Calculated properties

Crystal; Symmetry; System; Theory; Remark; Result
InGaSeTe; -; 2D sheet, bilayer, parallel stacking, Se over Te; r2SCAN+D3(BJ); doubtful; VBM depth below vacuum 4.90 eV
SnSe2; -; 2D sheet, bilayer, parallel stacking, Se over Sn; HSE06@PBE; -; calculated minimum vertical band gap 1.526 eV
AgMnO2; #194; -; DFT (PBEsol); -; "density 7.165 g cm⁻³; average nearest-neighbor distance 2.004 Å; length of lattice vector a 2.825 Å; unit-cell parameter c 13.06 Å; average distance from Mn to its 6 nearest neighbors 1.924 Å"
CsRbCu2S4; #38; superlattice with 1/1 periodicity; r2SCAN+D3(BJ); doubtful: it includes the strain energy of another functional's geometry; ΔE_f -0.71 eV per atom
In4AsPSb2; #7; superlattice with 2/2 periodicity; AM05; -; cell volume per atom 31.3 Å^3/atom
In2MnAlO6; #164; superlattice with 2/2 periodicity; DFT (PBEsol); -; net magnetic moment μ 0.37 μB/atom
PdPtNi2Ge4; #6; superlattice with 1/1 periodicity; DFT (PBE); -; "density 9.668 g cm⁻³; average nearest-neighbor distance 2.425 Å; length of lattice vector a 5.596 Å; b 3.584 Å; unit-cell parameter c 6.076 Å; conventional-cell β 90.11 °"
HfSn3Se4S4; #166; superlattice with 2/2 periodicity; r2SCAN meta-GGA; -; ΔE_f -0.71 eV per atom
SnGe3TeSe2S; #6; superlattice with 1/1 periodicity; rev-vdW-DF2; -; hole conductivity effective mass (directional harmonic mean) 0.379 m_0
Hf2N; #136; -; SevenNet-l3i5 (machine-learned potential); -; ΔE_f -1.28 eV per atom
Th2N2BrCl; #11; superlattice with 2/2 periodicity; DFT (PBEsol); -; "orientationally averaged electronic relative permittivity ε_r,∞ 6.390; directionally averaged long-wavelength refractive index 2.528"
MoWSi2C4; #156; superlattice with 1/1 periodicity; DFT-LDA; -; "density 7.067 g cm⁻³; average nearest-neighbor distance 1.914 Å; length of lattice vector a 3.069 Å; unit-cell parameter c 11.06 Å; average distance from Mo to its 4 nearest neighbors 2.025 Å; average distance from W to its 4 nearest neighbors 2.025 Å"
ZrTiSiGe; #6; -; PET-MAD-S 1.6 (machine-learned potential); -; bulk elastic modulus 125 GPa
Hf3Zr3AlSn; #148; superlattice with 2/2 periodicity; r2SCAN meta-GGA; -; ΔE_f -0.26 eV per atom
CsRbBr2; #123; superlattice with 1/1 periodicity; r2SCAN meta-GGA; -; electron effective mass m* 0.33 m_0
InSbSeTe2; -; 2D sheet; PBE+D3(BJ); doubtful; EA 4.81 eV
InGaS2; -; 2D sheet, bilayer, parallel stacking, S over Ga; PBE+D3; -; adhesion energy between the two layers 0.258 J/m^2
Ge2Sb2S5; -; 2D sheet, bilayer, 180° twist, S on top of S; r2SCAN+rVV10; -; EA 4.76 eV
AlGaN2; #25; superlattice with 3/3 periodicity; DFT (PBE); -; hole conductivity effective mass (directional harmonic mean) 0.752 m_0
In3NPAs; #156; -; DFT (PBEsol); -; cell volume per atom 23.1 Å^3/atom
Ga3AlP2SbAs; #8; superlattice with 1/1 periodicity; rSCAN; doubtful: it includes the strain energy of another functional's geometry; ΔE_f -0.43 eV per atom
Cs4LiAgBi2; #12; superlattice with 1/1 periodicity; PET-MAD-S 1.6 (machine-learned potential); -; Θ_D (elastic) 100.6 K
In2AlGaAs2P2; #25; superlattice with 1/1 periodicity; DFT (PBEsol); -; "density 4.656 g cm⁻³; average nearest-neighbor distance 2.450 Å; length of lattice vector a 4.062 Å; b 4.089 Å; unit-cell parameter c 11.55 Å; average distance from Al to its 4 nearest neighbors 2.429 Å"
WSTe; -; sheet, two layers, parallel, S over W; r2SCAN meta-GGA; doubtful; VBM depth below vacuum 3.22 eV
Zn4Se2TeS; #6; superlattice with 1/1 periodicity; DFT (PBEsol); -; cell volume per atom 22.8 Å^3/atom
Bi2FeRuO6; #146; superlattice with 1/1 periodicity; DFT (PBEsol); -; cell volume per atom 12.1 Å^3/atom
MoSiC2; #186; -; PET-OMat-S (machine-learned potential); -; cell volume per atom 11.6 Å^3/atom
WSSe; -; 2D sheet, two monolayers stacked with a 180° twist, sulfur above tungsten; LDA (VWN); -; calculated bandgap 0.98 eV
CuNi; #129; superlattice with 2/2 periodicity; DFT (PBE); -; "near-Fermi-level density of states (DOS, window half-width ≈ 0.4 eV) 0.995 states/eV per atom; spin polarization around the Fermi energy -39.56 %; maximum atom-resolved spin moment 0.389 Bohr magnetons; direction-averaged ω_p 5.378 eV; free-carrier plasma energy in the ab plane 5.541 eV; ħω_p,c 5.036 eV"
InMgSiN3; #9; -; PBEsol+D3; -; calculated bandgap 2.05 eV
HfTiSiGe; #6; -; r2SCAN meta-GGA; -; ΔE_f -0.74 eV per atom
Na2Mg2SbAs; #49; superlattice with 2/2 periodicity; r2SCAN meta-GGA; -; calculated bandgap 1.70 eV